formula	system	theory	remark	result
interstitial O in amorphous In-Zn-O with an In/Zn atomic ratio of 2/1	at a site where it rests at charge 0 as a peroxide ion, with O bonded to In at 2.21 Å, In at 2.37 Å, and O bonded to In at 2.18 Å, In at 2.18 Å, Fermi level at the conduction band minimum, against ½O2	HISS	a learned potential made the glass; not checked against measurements, and a related check on crystals missed; a single hole may be bound too weakly; one site in one model; includes a lasting rearrangement of the glass	formation energy in charge state -1 0.40 eV
amorphous phase of In-Ga-Zn-O with 1:3:6 cation stoichiometry	Ga atom (neighbours O at 1.80, 1.80 and 1.81 Å; H at 1.67 Å; nearest metal Ga at 3.05 Å; 1.67 Å from the defect) at an O vacancy holding two H (charge 0; as two H on metals; the missing O was bonded to 2 Ga and 1 Zn; nearest metals Ga at 1.8 Å, Ga at 1.9 Å, Zn at 2.5 Å, Ga at 2.6 Å and Zn at 3.2 Å)	DFT (r2SCAN)	such values missed their lab check; a learned potential made the glass	gallium-71 quadrupolar coupling C_Q 15.8 MHz; electric field gradient asymmetry parameter 0.48